DFT results

the reaction SiCl2OC(CH3)(CHC(CH3)(O))* → SiClOC(CH3)(CHC(CH3)(O))* + Cl* on Si-terminated CoSi2(111) / r2SCAN+rVV10//rev-vdW-DF2 (remark: the same calculation in rev-vdW-DF2 missed its lab check) / forward activation barrier from the adsorbed reactant 0.26 eV
the reaction Rh(acac)(cod)* → Rh(cyclo[CCH2CH2CHCHCH2CH2CH])(acac)* + H* on Rh(211), acac: acetylacetonate, cod: 1,5-cyclooctadiene / optB88-vdW//rev-vdW-DF2 (remark: the same calculation in rev-vdW-DF2 missed its lab check) / forward activation barrier from the adsorbed reactant 0.25 eV / TS energy vs. gas-phase reactant -2.77 eV
reaction CH* → C* + H* on Si-terminated TiSi(210) (axes b < c < a) / RPBE//rev-vdW-DF2 / forward activation barrier from the adsorbed reactant 1.52 eV
dissociation of adsorbed HCO into adsorbed CO and H on Ni/Si-terminated NiSi(010) (b < a < c setting) / rev-vdW-DF2 (remark: this method missed its lab check) / forward activation barrier from the adsorbed reactant 1.17 eV
reaction cyclo[C(CHC)CHCHCHCH]* → CHCHCHC(CH)CHC* on Ru(0001) precovered with 2.0 CN per nm², 1.02 nm² cell / rev-vdW-DF2 (remark: this method missed its lab check on clean surfaces' barriers) / forward activation barrier from the adsorbed reactant 0.99 eV / reverse activation barrier from the adsorbed product 0.51 eV / TS energy shift, covered minus clean surface, gas-referenced 0.01 eV
the reaction CF3C(O)2CHC(CF3)O* → CHC(CF3)O* + CF3C(O)O* on Ir(211) / r2SCAN+rVV10//rev-vdW-DF2 (remark: the same calculation in rev-vdW-DF2 missed its lab check) / forward activation barrier from the adsorbed reactant 0.43 eV
CH3NH2* → CH2NH2* + H* on Co/Si-terminated CoSi(100) / RPBE//rev-vdW-DF2 / forward activation barrier from the adsorbed reactant 1.23 eV / TS energy vs. gas-phase reactant 0.41 eV
reaction C2H4* → 2 CH2* on Mo/N-terminated β-Mo2N(001) / rev-vdW-DF2 (remark: this method missed its lab check) / forward activation barrier from the adsorbed reactant 1.55 eV / TS energy vs. gas-phase reactant 0.03 eV
the reaction Al(CH3CH(CH2)CH3)2Br* → Al(CH3CH(CH2)CH3)2* + Br* on Al-terminated γ-TiAl(110) / RPBE//rev-vdW-DF2 / forward activation barrier from the adsorbed reactant 0.10 eV / TS energy vs. gas-phase reactant -0.01 eV
reaction Ir(Cp)* → Ir(cyclo[CCHCHCHCH])* + H* on Si-terminated IrSi(011) (axes b < a < c) / r2SCAN+rVV10//rev-vdW-DF2 (remark: the same calculation in rev-vdW-DF2 missed its lab check) / forward activation barrier from the adsorbed reactant 1.74 eV
C2H6* → C2H5* + H* on N/Ti-terminated TiN(100) / optB88-vdW//rev-vdW-DF2 (remark: the same calculation in rev-vdW-DF2 missed its lab check) / forward activation barrier from the adsorbed reactant 1.51 eV / TS energy vs. gas-phase reactant 1.18 eV
SiFCH3* → SiCH3* + F* on the Si-terminated tetragonal MoSi2(112) surface / r2SCAN+rVV10//rev-vdW-DF2 (remark: the same calculation in rev-vdW-DF2 missed its lab check) / forward activation barrier from the adsorbed reactant 0.80 eV
reaction Al(C2H5)(dmap)* → Al(C2H5)* + dmap* on Al-terminated θ-CuAl2(001), dmap: 1-dimethylamino-2-propoxide / r2SCAN+rVV10//rev-vdW-DF2 (remark: the same calculation in rev-vdW-DF2 missed its lab check; DFT didn't follow the whole path) / forward activation barrier from the adsorbed reactant 1.21 eV
CH3C(CH)CH2* → CH3C(CH)CH* + H* on Al/Ni-terminated NiAl(110) / RPBE//rev-vdW-DF2 / forward activation barrier from the adsorbed reactant 0.67 eV
bond scission in Ta(HF)(NH)* to give Ta(NH)* and HF* on the N-terminated ε-TaN(10-11) slab / RPBE//rev-vdW-DF2 (remark: the barrier may be far too high, as the path may not begin at the reactant's lowest pose; only an estimate, as no saddle converged; a reactant or product has no intact minimum; further bonds break past the saddle) / forward activation barrier from the adsorbed reactant 0.46 eV
CH2CHCH2* → CH2CHCH* + H* on Al/Co-terminated CoAl(110) / rev-vdW-DF2 (remark: this method missed its lab check) / forward activation barrier from the adsorbed reactant 0.55 eV
the reaction Al(CH3)2BrCl* → Al(CH3)2Br* + Cl* on Al-terminated Al3Ti(110) / RPBE//rev-vdW-DF2 (remark: the path may rise further; only an estimate, as no saddle converged; further bonds break past the saddle) / forward activation barrier from the adsorbed reactant 0.69 eV
H loss from cyclo[C(CHCH2)CHCHCHCHCH]* to the surface, giving cyclo[C(CHCH)CHCHCHCHCH]* + H*, on Mo(321) / optB88-vdW//rev-vdW-DF2 (remark: the same calculation in rev-vdW-DF2 missed its lab check) / forward activation barrier from the adsorbed reactant 0.97 eV / TS energy vs. gas-phase reactant -2.66 eV
CHNH* dissociation to CH* + NH* on Mo3Si(110)-Si / rev-vdW-DF2 (remark: this method missed its lab check) / forward activation barrier from the adsorbed reactant 0.95 eV
surface decomposition of CH2N* to CH2* + N* on the Si termination of TaSi2(10-12) / RPBE//rev-vdW-DF2 (remark: the surface itself rearranges) / forward activation barrier from the adsorbed reactant 0.89 eV
CH3C(CH)CH* → CH3C(C)CH* + H* on Al/Sc-terminated Al3Sc(111) / r2SCAN+rVV10//rev-vdW-DF2 (remark: the same calculation in rev-vdW-DF2 missed its lab check) / forward activation barrier from the adsorbed reactant 1.57 eV
surface reaction RuF(ads) → Ru(ads) + F(ads) on Al-terminated RuAl(100) / rev-vdW-DF2 (remark: this method missed its lab check; an earlier saddle may be higher) / forward activation barrier from the adsorbed reactant 0.00 eV
scission of SiCl3CH3* into SiCl2CH3* and Cl* on Si-terminated MnP-type RhSi(011) (cell axes ordered b < a < c) / optB88-vdW//rev-vdW-DF2 (remark: the same calculation in rev-vdW-DF2 missed its lab check) / forward activation barrier from the adsorbed reactant 1.09 eV / TS energy vs. gas-phase reactant 0.50 eV
the reaction (Cp)* → cyclo[CCHCHCHCH]* + H* on Si-terminated ZrSi2(021) (axes c < a < b) / r2SCAN+rVV10//rev-vdW-DF2 (remark: the same calculation in rev-vdW-DF2 missed its lab check) / forward activation barrier from the adsorbed reactant 1.17 eV
the reaction Ti(CH3)Cp2* → Ti(CH3)(Cp)* + (Cp)* on Si-terminated C54-TiSi2(111) / r2SCAN+rVV10//rev-vdW-DF2 (remark: the same calculation in rev-vdW-DF2 missed its lab check; a much lower path may exist; DFT didn't follow the whole path) / forward activation barrier from the adsorbed reactant 1.46 eV
decomposition CHNH* → HCN* + H* over Ni-terminated δ-Ni2Si(100), indexed with b < a < c / optB88-vdW//rev-vdW-DF2 (remark: the same calculation in rev-vdW-DF2 missed its lab check) / forward activation barrier from the adsorbed reactant 1.50 eV
the reaction CH2CH* → CH2C* + H* on Ni(111) / rev-vdW-DF2 (remark: this method missed its lab check) / forward activation barrier from the adsorbed reactant 0.31 eV
the reaction cyclo[CH(SiH)CHCHCHCH]* → cyclo[CH(Si)CHCHCHCH]* + H* on Si-terminated NbSi2(10-12) / optB88-vdW//rev-vdW-DF2 (remark: the same calculation in rev-vdW-DF2 missed its lab check) / forward activation barrier from the adsorbed reactant 0.03 eV
H-transfer step from adsorbed CH2CHCHO to the Cu(111) surface, CH2CHCHO* → CHCHCHO* + H* / rev-vdW-DF2 (remark: this method missed its lab check) / forward activation barrier from the adsorbed reactant 1.28 eV / TS energy vs. gas-phase reactant 0.46 eV
conversion of the ring species cyclo[C(CH2CH3)CH2CH2CH2CH2]* to cyclo[C(CH2CH3)CH2CH2CH2CH]* with release of H* onto Al/Ir-terminated IrAl(110) / optB88-vdW//rev-vdW-DF2 (remark: the same calculation in rev-vdW-DF2 missed its lab check) / forward activation barrier from the adsorbed reactant 0.59 eV
surface decomposition of CH3CH* to CH2CH* + H* on the Si termination of NiSi2(111) / rev-vdW-DF2 (remark: this method missed its lab check) / forward activation barrier from the adsorbed reactant 0.62 eV
dissociation of adsorbed CpH into adsorbed Cp and H on Hf/N-terminated HfN(100) / optB88-vdW//rev-vdW-DF2 (remark: the same calculation in rev-vdW-DF2 missed its lab check; the program warned about an electronic state) / forward activation barrier from the adsorbed reactant 0.81 eV / TS energy vs. gas-phase reactant -1.11 eV